DFT results

[PBEsol] Pb3SSe2 [P-3m1]: lowest zone-center optical phonon frequency (negative if imaginary) = 46.40 cm^-1
[PBEsol] InGaP2 [P3m1], +1.6% biaxial strain in the (0001) plane (remark: doubtful: the pseudopotential, basis or grid may have caused an error): lowest zone-center optical phonon frequency (negative if imaginary) = 60.06 cm^-1
[SevenNet-l3i5+D3(BJ) (machine-learned potential)] HgSSeZn [R3m, No. 160], pressure: 2 GPa: lowest zone-center optical phonon frequency (negative if imaginary) = 28.55 cm^-1
[PBEsol] L10 FeNi [P4/mmm, No. 123], +3% [001] uniaxial strain, lateral dimensions fixed: lowest zone-center optical phonon frequency (negative if imaginary) = 195.2 cm^-1
[GFN1-xTB (tight binding)] Ge3Si5 [P-43m, No. 215], pressure: 1 GPa: lowest zone-center optical phonon frequency (negative if imaginary) = 75.71 cm^-1
[rigid-ion Morse (force field)] MnO4TiZn [Imma, No. 74]: lowest zone-center optical phonon frequency (negative if imaginary) = 121.2 cm^-1
[LDA] BaSnS2 [R-3m]: lowest zone-center optical phonon frequency (negative if imaginary) = 41.27 cm^-1
[PBE] BiCsO2 [R-3m, No. 166]: lowest zone-center optical phonon frequency (negative if imaginary) = -95.67 cm^-1
[PBEsol] N2ScTi [P4/mmm, No. 123]: lowest zone-center optical phonon frequency (negative if imaginary) = 281.4 cm^-1
[PBEsol] CuAu-ordered AlAs2Ga [P-4m2, No. 115], (001) in-plane biaxial strain of -2%: lowest zone-center optical phonon frequency (negative if imaginary) = 77.90 cm^-1
[MACE-MPA-0 (machine-learned potential)] GePt2Ru2Si3 [Pm, No. 6]: lowest zone-center optical phonon frequency (negative if imaginary) = 69.34 cm^-1
[SevenNet-0 (machine-learned potential)] rhombohedral Sb [R-3m], +1% biaxial strain in the (0001) plane: lowest zone-center optical phonon frequency (negative if imaginary) = 92.94 cm^-1
[revPBE] AlTa [P4/mmm, No. 123]: lowest zone-center optical phonon frequency (negative if imaginary) = 210.6 cm^-1
[PET-OMat-S (machine-learned potential)] AlGaInSb3 [Imm2, No. 44], shear strain of +1.5% between the [010] and [100] directions: lowest zone-center optical phonon frequency (negative if imaginary) = 43.35 cm^-1
[MACE-MPA-0 (machine-learned potential)] alpha-NiS [P63/mmc], -1% biaxial strain in the (0001) plane: lowest zone-center optical phonon frequency (negative if imaginary) = 82.55 cm^-1
[PBEsol] ZrZn2Ga [P4/mmm]: lowest zone-center optical phonon frequency (negative if imaginary) = 122.1 cm^-1